Simulation summary

A Zn atom (bonded to 4 O at 1.95 to 2.00 Å) in a-In-Zn-O (cation ratio In:Zn = 1:5) (defect-free, quenched sample 5) was studied in LAK on r2SCAN geometries (remark: such values missed their lab check; a learned potential made the glass), where its ⁶⁷Zn quadrupolar coupling constant C_Q equals 15.5 MHz. A Zn atom (bonded to 5 O; to 4 O without the defect; 2.61 Å from the defect) at interstitial H (charge +1; as a hydroxyl; nearest metals Ga at 2.4 Å, Zn at 2.5 Å, Zn at 2.6 Å, Zn at 2.8 Å and Ga at 2.9 Å) in amorphous Ga-Zn oxide (Ga:Zn = 1:2) was studied in HSE06 on r2SCAN geometries (remark: such values missed their lab check; a learned potential made the glass; includes a lasting rearrangement of the glass; the sign means little, as η is near 1), where its ⁶⁷Zn quadrupolar coupling constant C_Q equals 21.4 MHz. A Zn atom (bonded to 6 O; 3.85 Å from the defect) at an O vacancy (charge +2; the missing O was bonded to 3 Ga and 1 Zn; nearest metals Ga at 2.4 Å, Ga at 2.4 Å, Ga at 2.5 Å, Zn at 2.7 Å and Zn at 3.0 Å) in a-Ga-Zn-O (cation ratio Ga:Zn = 2:1) was studied in LAK on r2SCAN geometries (remark: such values missed their lab check; a learned potential made the glass; includes a lasting rearrangement of the glass; the sign means little, as η is near 1), where its ⁶⁷Zn quadrupolar coupling constant C_Q equals 15.2 MHz. Within HSE06 on r2SCAN geometries, a Zn atom (bonded to 3 O; to 4 O without the defect; 1.55 Å from the defect) at an O vacancy with one H 3.6 Å away (charge -1; as H on metal; the missing O was bonded to 4 Zn; the metals nearest to the vacant site are Zn at 1.6 Å, In at 1.6 Å, Zn at 1.9 Å, Zn at 3.3 Å and Zn at 3.5 Å) in amorphous In-Ga-Zn-O (In:Ga:Zn = 1:3:6) (remark: such values missed their lab check; a learned potential made the glass; metals trap two of the electrons, and in HSE06 such forms are almost never as stable as charge +1) is found to have a ⁶⁷Zn quadrupolar coupling constant C_Q of -26.2 MHz. A Zn atom (bonded to 4 O; 2.65 Å from the defect) at interstitial H (charge -1; as H on metal; nearest metals Zn at 1.7 Å, Ga at 1.8 Å, Zn at 2.6 Å, Ga at 2.7 Å and Zn at 2.7 Å) in amorphous Ga-Zn oxide (Ga:Zn = 1:1) was studied in DFT (r2SCAN) (remark: such values missed their lab check; a learned potential made the glass; usually not the lowest form at this charge), where its ⁶⁷Zn quadrupolar coupling constant C_Q equals 14.5 MHz and its EFG asymmetry parameter η equals 0.58. A Zn atom (bonded to 4 O; 3.38 Å from the defect) at an O vacancy holding one H (charge +1; as H on metal; the missing O was bonded to 1 Ga and 3 Zn; nearest metals Ga at 1.7 Å, Zn at 2.0 Å, Zn at 2.3 Å, Zn at 2.4 Å and Zn at 3.4 Å) in amorphous Ga-Zn oxide (Ga:Zn = 1:5) was studied in HSE06 on r2SCAN geometries (remark: such values missed their lab check; a learned potential made the glass), where its ⁶⁷Zn quadrupolar coupling constant C_Q equals -14.0 MHz. Within LAK on r2SCAN geometries, a Zn atom (bonded to 5 O; 3.51 Å from the defect) at interstitial H (charge +1; as a hydroxyl; nearest metals Zn at 2.3 Å, Zn at 2.5 Å, In at 2.8 Å, In at 2.8 Å and In at 3.0 Å) in a-In-Zn-O (cation ratio In:Zn = 1:3) (remark: such values missed their lab check; a learned potential made the glass; includes a lasting rearrangement of the glass) is found to have a ⁶⁷Zn quadrupolar coupling constant C_Q of 7.6 MHz. A Zn atom (bonded to 3 O; to 4 O without the defect; 1.92 Å from the defect) at an O vacancy (charge 0; the missing O was bonded to 1 In, 1 Ga and 2 Zn; nearest metals Zn at 1.8 Å, In at 1.9 Å, Zn at 1.9 Å, Ga at 2.5 Å and Zn at 3.4 Å) in amorphous In-Ga-Zn oxide (In:Ga:Zn = 1:1:2) was studied in LAK on r2SCAN geometries (remark: such values missed their lab check; a learned potential made the glass), where its ⁶⁷Zn quadrupolar coupling constant C_Q equals -18.6 MHz. A Zn atom (bonded to 5 O; 3.16 Å from the defect) at an O vacancy holding one H (charge +1; as H on metal; the missing O was bonded to 2 In and 1 Zn; nearest metals Zn at 1.9 Å, In at 2.2 Å, In at 2.5 Å, Zn at 3.2 Å and In at 3.2 Å) in a-In-Zn-O (cation ratio In:Zn = 5:1) was studied in HSE06 on r2SCAN geometries (remark: such values missed their lab check; a learned potential made the glass), where its ⁶⁷Zn quadrupolar coupling constant C_Q equals -12.8 MHz. A Zn atom (bonded to 5 O at 1.94 to 2.15 Å) in a-In-Zn-O (cation ratio In:Zn = 1:2) (defect-free, quenched sample 7) was studied in r2SCAN with semicore states (remark: such values missed their lab check; a learned potential made the glass), where its ⁶⁷Zn quadrupolar coupling constant C_Q equals -9.6 MHz. A Zn atom (bonded to 4 O; 3.51 Å from the defect) at an O vacancy with one H 2.2 Å away (charge -1; as H on metal; the missing O was bonded to 2 Ga and 1 Zn; the metals nearest to the vacant site are Ga at 1.6 Å, Ga at 1.6 Å, Zn at 2.1 Å, Ga at 3.2 Å and Zn at 3.4 Å) in amorphous InGaZnO4 (cooled at 3 K/ps) was studied in LAK on r2SCAN geometries (remark: such values missed their lab check; a learned potential made the glass; metals trap two of the electrons, and in HSE06 such forms are almost never as stable as charge +1), where its ⁶⁷Zn quadrupolar coupling constant C_Q equals -21.6 MHz. Within LAK on r2SCAN geometries, a Zn atom (bonded to 4 O; to 5 O without the defect; 3.08 Å from the defect) at an O vacancy holding one H (charge -1; as H on metal; the missing O was bonded to 2 In and 2 Zn; nearest metals In at 2.2 Å, In at 2.3 Å, Zn at 2.4 Å, Ga at 2.9 Å and Zn at 3.0 Å) in amorphous In-Ga-Zn-O (In:Ga:Zn = 2:1:3) (remark: such values missed their lab check; a learned potential made the glass; it may ionize in a larger cell; metals trap two of the electrons, and in HSE06 such forms are almost never as stable as charge +1) is found to have a ⁶⁷Zn quadrupolar coupling constant C_Q of -16.8 MHz. A Zn atom (neighbours O at 1.98, 2.00 and 2.02 Å; H at 1.65 Å; nearest metal Ga at 2.94 Å; 1.65 Å from the defect) at an O vacancy holding one H (charge +1; as H on metal; the missing O was bonded to 1 Ga and 3 Zn; nearest metals Zn at 2.0 Å, Zn at 2.2 Å, Ga at 2.3 Å, Zn at 2.7 Å and Zn at 3.3 Å) in amorphous In-Ga-Zn oxide (In:Ga:Zn = 2:1:2) was studied in DFT (r2SCAN) (remark: such values missed their lab check; a learned potential made the glass), where its ⁶⁷Zn quadrupolar coupling constant C_Q equals -18.1 MHz and its EFG asymmetry parameter η equals 0.17. Within r2SCAN with semicore states, a Zn atom (bonded to 4 O at 1.95 to 2.01 Å) in amorphous In-Ga-Zn-O (In:Ga:Zn = 5:1:6) (defect-free, quenched sample 5) (remark: such values missed their lab check; a learned potential made the glass) is found to have a ⁶⁷Zn quadrupolar coupling constant C_Q of 12.2 MHz.